{"compound": "Ca4Mg (001) surface", "space_group": "P-42_1c, No. 114", "system": "7.7 Å film", "method": "DFT (LDA)", "remark": "doubtful: the k-mesh, or the interpolation on it, may be too coarse", "WF [eV]": 2.87}
{"compound": "Nb6Ni7", "system": "film, in (10-11) orientation,, about 8 Å thick, with Ta for the outermost Nb", "method": "BEEF-vdW", "WF [eV]": 4.43}
{"compound": "ScTiIr", "system": "(001) film, about 8 Å thick (on the ordered crystal's own axes), with Y for the outermost Sc", "method": "DFT-HSE06", "remark": "doubtful", "WF [eV]": 2.91}
{"compound": "VMoRu (100) surface", "space_group": "P4/nmm, No. 129", "system": "12.1 Å film", "method": "SOGGA", "WF [eV]": 3.90}
{"compound": "YHfSb (001) surface", "space_group": "P4/nmm, No. 129", "system": "8.1 Å film", "method": "TM", "WF [eV]": 2.28}
{"compound": "Pd2CuIn4 (10-11) surface", "space_group": "R-3m, No. 166", "system": "10.9 Å film", "method": "DFT-r2SCAN", "WF [eV]": 3.99}
{"compound": "Cs2AgCl (001) surface", "space_group": "Cmcm, No. 63", "system": "14.6 Å film", "method": "DFT-PBEsol", "WF [eV]": 1.89}
{"compound": "BaMgAuZn (11-20) surface", "space_group": "R3m, No. 160", "system": "4.7 Å film", "method": "DFT-HSE06", "WF [eV]": 2.52}
{"compound": "Ti2Pd2In", "space_group": "P4/mbm", "system": "(100) surface, 11.0 Å film", "method": "DFT-PBEsol", "WF [eV]": 3.94}
{"compound": "ScTe3", "system": "free-standing 2D crystal", "method": "DFT-r2SCAN", "WF [eV]": 4.70}
{"compound": "NiAuSnSb (11-20) surface", "space_group": "P3m1, No. 156", "system": "4.1 Å film", "method": "optB86b-vdW", "WF [eV]": 4.40}
{"compound": "Co2AlSi", "system": "(110) film, about 8 Å thick (on the ordered crystal's own axes), with In for the outermost Al", "method": "GAM", "remark": "doubtful", "WF [eV]": 4.42}